crystal; space group; theory; K0 [GPa]; measured
Cd2Zn3SeTe4; R3m; Stillinger-Weber (force field); 50; -
La2VAlO6; P4/mmm; SevenNet-0 (machine-learned potential); 167; -
BeZnS2; I-42d; PBE; 80; -
Ni (nickel); -; r²SCAN; 218; bulk modulus = 176 GPa (polycrystal, annealed, commercial purity)